First-principles data

Q: What does r2SCAN+rVV10 give for a (01-11) slab of β-copper iodide in P-3m1 (outermost layer Cu, subsurface I, from the bulk band edges)?
A: The E_vac − E_VBM is 5.23 eV.
Experimentally, CuI (F-43m) has an ionisation energy of 6 eV (photoemission threshold).